Simulation summary

Within Boltzmann equation in r2SCAN+rVV10, AlAsSeZn (space group R3m) is found to have a proportion of κL due to wave-like phonon tunnelling at 300 K (Boltzmann equation, r2SCAN) of 0.31 %, a κL anisotropy (max/min) at 300 K from the r²SCAN phonon BTE of 1.21, a lowest directional κL at 300 K (r2SCAN, phonon BTE) of 16.88 W/mK, an average phonon linewidth-to-frequency ratio at 300 K from the Boltzmann transport equation with r2SCAN of 0.64 % and an isotropically averaged lattice contribution to the thermal conductivity at 300 K (vdW-corrected r2SCAN) of 19.2 W/mK.
Within Boltzmann equation in r2SCAN, O4SnZr (space group Cmmm) is found to have a proportion of κL due to wave-like phonon tunnelling at 300 K (Boltzmann equation, r2SCAN) of 1.23 %, a κL anisotropy (max/min) at 300 K from the r²SCAN phonon BTE of 1.62, a lowest directional κL at 300 K (r2SCAN, phonon BTE) of 24.24 W/mK, an average phonon linewidth-to-frequency ratio at 300 K from the Boltzmann transport equation with r2SCAN of 1.27 % and a directionally averaged lattice contribution to the thermal conductivity at 300 K (DFT, r2SCAN) of 29.8 W/mK.
Al2Ge2O7 (space group C2/c) was studied in Boltzmann equation in r2SCAN+rVV10, where its proportion of κL due to wave-like phonon tunnelling at 300 K (Boltzmann equation, r2SCAN) equals 4.86 %, its κL anisotropy (max/min) at 300 K from the r²SCAN phonon BTE equals 1.05, its lowest directional κL at 300 K (r2SCAN, phonon BTE) equals 11.47 W/mK, its average phonon linewidth-to-frequency ratio at 300 K from the Boltzmann transport equation with r2SCAN equals 1.28 %, its orientation-averaged phonon thermal conductivity at 300 K from r²SCAN Boltzmann transport calculations equals 11.75 W/mK and its orientationally averaged lattice contribution to the thermal conductivity for a crystallite size of 20 nm at 300 K (vdW-corrected r2SCAN) equals 3.896 W/mK.
Within Boltzmann equation in r2SCAN, CuGaSSe (space group I2_12_12_1) is found to have a proportion of κL due to wave-like phonon tunnelling at 300 K (Boltzmann equation, r2SCAN) of 1.69 %, a κL anisotropy (max/min) at 300 K from the r²SCAN phonon BTE of 1.05, a smallest principal value of the lattice thermal conductivity tensor at 300 K calculated with the r²SCAN functional of 6.92 W/mK, an average phonon linewidth-to-frequency ratio at 300 K from the Boltzmann transport equation with r2SCAN of 2.29 % and an orientation-averaged phonon thermal conductivity at 300 K from r²SCAN Boltzmann transport calculations of 7.11 W/mK.
Within Boltzmann equation in r2SCAN, delta-Lu6O12U is found to have a proportion of κL due to wave-like phonon tunnelling at 300 K (Boltzmann equation, r2SCAN) of 9.51 % and an average phonon linewidth-to-frequency ratio at 300 K from the Boltzmann transport equation with r2SCAN of 2.10 %.
Within Boltzmann equation in r2SCAN, N2O3Ti3 (space group Cmcm) is found to have a proportion of κL due to wave-like phonon tunnelling at 300 K (Boltzmann equation, r2SCAN) of 6.65 %, a κL anisotropy (max/min) at 300 K from the r²SCAN phonon BTE of 1.22, a lowest directional κL at 300 K (r2SCAN, phonon BTE) of 8.81 W/mK, an average phonon linewidth-to-frequency ratio at 300 K from the Boltzmann transport equation with r2SCAN of 2.83 %, an orientation-averaged phonon thermal conductivity at 300 K from r²SCAN Boltzmann transport calculations of 10.03 W/mK and an average lattice thermal conductivity at 300 K for a grain size of 20 nm (r2SCAN) of 3.94 W/mK.
Within Boltzmann equation in r2SCAN, TlY3O6 (space group R-3) is found to have a proportion of κL due to wave-like phonon tunnelling at 300 K (Boltzmann equation, r2SCAN) of 7.05 %, a κL anisotropy (max/min) at 300 K from the r²SCAN phonon BTE of 1.09, a lowest directional κL at 300 K (r2SCAN, phonon BTE) of 6.65 W/mK, an average phonon linewidth-to-frequency ratio at 300 K from the Boltzmann transport equation with r2SCAN of 1.87 %, an orientation-averaged phonon thermal conductivity at 300 K from r²SCAN Boltzmann transport calculations of 7.06 W/mK and an average lattice thermal conductivity at 300 K for a grain size of 20 nm (r2SCAN) of 2.53 W/mK.
Within Boltzmann equation in r2SCAN, AlO3Sc (space group P6_3cm) is found to have a proportion of κL due to wave-like phonon tunnelling at 300 K (Boltzmann equation, r2SCAN) of 5.60 %, a κL anisotropy (max/min) at 300 K from the r²SCAN phonon BTE of 1.05, a lowest directional κL at 300 K (r2SCAN, phonon BTE) of 17.23 W/mK, an average phonon linewidth-to-frequency ratio at 300 K from the Boltzmann transport equation with r2SCAN of 1.22 % and an orientation-averaged phonon thermal conductivity at 300 K from r²SCAN Boltzmann transport calculations of 17.50 W/mK.
Cu3Se2TaTe2 (space group Cmm2) was studied in Boltzmann equation in r2SCAN+rVV10, where its proportion of κL due to wave-like phonon tunnelling at 300 K (Boltzmann equation, r2SCAN) equals 1.10 %, its κL anisotropy (max/min) at 300 K from the r²SCAN phonon BTE equals 1.08, its lowest directional κL at 300 K (r2SCAN, phonon BTE) equals 4.66 W/mK, its average phonon linewidth-to-frequency ratio at 300 K from the Boltzmann transport equation with r2SCAN equals 1.47 % and its orientation-averaged phonon thermal conductivity at 300 K from r²SCAN Boltzmann transport calculations equals 4.82 W/mK.
Cd2O5Si (space group Imm2) was studied in Boltzmann equation in r2SCAN, where its proportion of κL due to wave-like phonon tunnelling at 300 K (Boltzmann equation, r2SCAN) equals 18.76 %, its maximum-to-minimum directional phonon thermal conductivity ratio at 300 K from the r²SCAN functional equals 1.14, its smallest principal value of the lattice thermal conductivity tensor at 300 K calculated with the r²SCAN functional equals 1.28 W/mK, its average frequency-normalised phonon broadening at 300 K at the r2SCAN level equals 6.1 % and its orientation-averaged phonon thermal conductivity at 300 K from r²SCAN Boltzmann transport calculations equals 1.40 W/mK.
ordered Cd0.25Zn0.75S (space group P-43m) was studied in Boltzmann equation in r2SCAN, where its proportion of κL due to wave-like phonon tunnelling at 300 K (Boltzmann equation, r2SCAN) equals 1.22 %, its κL anisotropy (max/min) at 300 K from the r²SCAN phonon BTE equals 1.00, its lowest directional κL at 300 K (r2SCAN, phonon BTE) equals 14.97 W/mK, its average phonon linewidth-to-frequency ratio at 300 K from the Boltzmann transport equation with r2SCAN equals 1.48 % and its directionally averaged lattice contribution to the thermal conductivity at 300 K (DFT, r2SCAN) equals 15.0 W/mK.
Within Boltzmann equation in r2SCAN, AlCdSbTe (space group R3m) is found to have a proportion of κL due to wave-like phonon tunnelling at 300 K (Boltzmann equation, r2SCAN) of 0.00 %, a κL anisotropy (max/min) at 300 K from the r²SCAN phonon BTE of 1.40, a lowest directional κL at 300 K (r2SCAN, phonon BTE) of 7.00 W/mK, an average frequency-normalised phonon broadening at 300 K at the r2SCAN level of 0.9 % and an orientation-averaged phonon thermal conductivity at 300 K from r²SCAN Boltzmann transport calculations of 8.86 W/mK.
Mg3Se2Te (space group Cc) was studied in Boltzmann equation in r2SCAN, where its proportion of κL due to wave-like phonon tunnelling at 300 K (Boltzmann equation, r2SCAN) equals 1.04 %, its κL anisotropy (max/min) at 300 K from the r²SCAN phonon BTE equals 1.19, its lowest directional κL at 300 K (r2SCAN, phonon BTE) equals 9.48 W/mK, its average phonon linewidth-to-frequency ratio at 300 K from the Boltzmann transport equation with r2SCAN equals 0.71 %, its orientation-averaged phonon thermal conductivity at 300 K from r²SCAN Boltzmann transport calculations equals 10.51 W/mK and its average lattice thermal conductivity at 300 K for a grain size of 20 nm (r2SCAN) equals 2.44 W/mK.
CdCu2S3SeSn (space group Cm) was studied in Boltzmann equation in r2SCAN+rVV10, where its proportion of κL due to wave-like phonon tunnelling at 300 K (Boltzmann equation, r2SCAN) equals 2.00 %, its κL anisotropy (max/min) at 300 K from the r²SCAN phonon BTE equals 1.29, its lowest directional κL at 300 K (r2SCAN, phonon BTE) equals 4.39 W/mK, its mean relative phonon linewidth at 300 K (dispersion-corrected r2SCAN) equals 3.0 % and its orientation-averaged phonon thermal conductivity at 300 K from r²SCAN Boltzmann transport calculations equals 4.99 W/mK.
BaBi2O4 (space group C2/m) was studied in Boltzmann equation in r2SCAN+rVV10, where its proportion of κL due to wave-like phonon tunnelling at 300 K (Boltzmann equation, r2SCAN) equals 12.96 %, its κL anisotropy (max/min) at 300 K from the r²SCAN phonon BTE equals 5.54, its lowest directional κL at 300 K (r2SCAN, phonon BTE) equals 0.91 W/mK, its average phonon linewidth-to-frequency ratio at 300 K from the Boltzmann transport equation with r2SCAN equals 3.63 % and its isotropically averaged lattice contribution to the thermal conductivity at 300 K (vdW-corrected r2SCAN) equals 2.44 W/mK.
HfS5Y2 (space group Pnma) was studied in Boltzmann equation in r2SCAN+rVV10, where its proportion of κL due to wave-like phonon tunnelling at 300 K (Boltzmann equation, r2SCAN) equals 7.59 %, its κL anisotropy (max/min) at 300 K from the r²SCAN phonon BTE equals 1.40, its lowest directional κL at 300 K (r2SCAN, phonon BTE) equals 3.04 W/mK, its average phonon linewidth-to-frequency ratio at 300 K from the Boltzmann transport equation with r2SCAN equals 1.55 % and its isotropically averaged lattice contribution to the thermal conductivity at 300 K (vdW-corrected r2SCAN) equals 3.7 W/mK.